First-principles data

| formula | theory | result |
|---|---|---|
| the insertion of AlBr into H3Si-SnH3 | CCSD(T) (PySCF, jul-cc-pV(D+d)Z) | ΔE‡ for insertion 105.76 kJ/mol; singlet–triplet separation of the inserting reagent 275.50 kJ/mol |
| H3Si–SiH3 bond insertion by P(NH2) | CCSD(T) at the basis limit | ΔE‡ for insertion 11.36 kJ/mol; ΔE_rxn -215.20 kJ/mol; singlet–triplet separation of the inserting reagent 1.18 kJ/mol |
| the insertion of Ga(CH3) into H3Si-SiH3 | OrbMol (a learned potential, on PBE0 structures) | ΔE‡ for insertion 109.96 kJ/mol; ΔE_rxn -78.92 kJ/mol; singlet–triplet separation of the inserting reagent 142.17 kJ/mol |
| H3Sn–SnH3 bond insertion by AlF | CCSD(T) at the basis limit | ΔE‡ for insertion 86.45 kJ/mol; ΔE_rxn -66.53 kJ/mol; singlet–triplet separation of the inserting reagent 321.59 kJ/mol |
| H3Si–SiH3 bond insertion by BCl | ωB97M-V (PySCF, def2-TZVPD) | ΔE‡ for insertion 60.30 kJ/mol; ΔE_rxn -217.38 kJ/mol; singlet–triplet separation of the inserting reagent 252.15 kJ/mol |
| H3Si–SnH3 bond insertion by AlF | ωB97M-V (PySCF) | ΔE‡ for insertion 118.04 kJ/mol; ΔE_rxn -48.20 kJ/mol; singlet–triplet separation of the inserting reagent 357.28 kJ/mol |
| H3Si–SnH3 bond insertion by Si(SH)(SiH3) | CCSD(T) at the basis limit | ΔE‡ for insertion 13.89 kJ/mol; ΔE_rxn -177.35 kJ/mol; singlet–triplet separation of the inserting reagent 118.77 kJ/mol |
| the insertion of Al(OH) into H3Si-SiH3 | ωB97M-V (Psi4) | ΔE‡ for insertion 151.60 kJ/mol; ΔE_rxn -48.30 kJ/mol; singlet–triplet separation of the inserting reagent 329.43 kJ/mol |
| H3Si–SiH3 bond insertion by InI | CCSD(T) (PySCF, jul-cc-pV(D+d)Z) | ΔE‡ for insertion 209.48 kJ/mol; ΔE_rxn 26.91 kJ/mol; singlet–triplet separation of the inserting reagent 281.99 kJ/mol |
| H3C–SiH3 bond insertion by GeH2 | CCSD(T) at the basis limit | ΔE‡ for insertion 73.87 kJ/mol; ΔE_rxn -148.74 kJ/mol; singlet–triplet separation of the inserting reagent 112.28 kJ/mol |
| the insertion of InI into H3SiH2Si-GeH3 | CCSD(T) at the basis limit | ΔE‡ for insertion 165.33 kJ/mol; ΔE_rxn -2.53 kJ/mol; singlet–triplet separation of the inserting reagent 289.02 kJ/mol |
| the insertion of B(OH) into H3Si-SiH3 | OrbMol (a learned potential, on PBE0 structures) | ΔE‡ for insertion 73.54 kJ/mol; ΔE_rxn -169.91 kJ/mol; singlet–triplet separation of the inserting reagent 276.15 kJ/mol |
| H3C–SnH3 bond insertion by SiH2 | OrbMol (a learned potential, on PBE0 structures) | ΔE‡ for insertion 3.27 kJ/mol; ΔE_rxn -252.64 kJ/mol; singlet–triplet separation of the inserting reagent 95.86 kJ/mol |
| the insertion of P(PH2) into H3Si-SiH3 | CCSD(T) at the basis limit | ΔE‡ for insertion 36.21 kJ/mol; ΔE_rxn -242.69 kJ/mol; singlet–triplet separation of the inserting reagent 12.80 kJ/mol |
| H3Si–SiH3 bond insertion by Al(SiH3) | CCSD(T) at the basis limit | ΔE‡ for insertion 34.03 kJ/mol; ΔE_rxn -125.83 kJ/mol; singlet–triplet separation of the inserting reagent 142.10 kJ/mol |
| the insertion of Ga(NH2) into H3C-SiH3 | MP2 (Psi4) | ΔE‡ for insertion 170.00 kJ/mol; ΔE_rxn -38.11 kJ/mol; singlet–triplet separation of the inserting reagent 296.13 kJ/mol |